Calculated properties

compound, system, method, result
pristine Cu(110) surface, "reaction WCl5 → WCl4* + Cl* (dissociative adsorption), periodic surface cell, 1.08 nm²", r2SCAN+rVV10, Bader charge of the reacting W atom at the transition state 1.50 e; Bader charge of the reacting Cl atom at the transition state -0.54 e
clean (001)-oriented slab of monoclinic WO₃, "etch step F2(g) → F (on 1 O) + F (on 1 W) (F2 breaking its F-F bond), 1.08 nm^2 surface supercell", r2SCAN+rVV10, Bader charge of the reacting W atom at the transition state 3.17 e; Bader charge of the reacting O atom at the transition state -0.69 e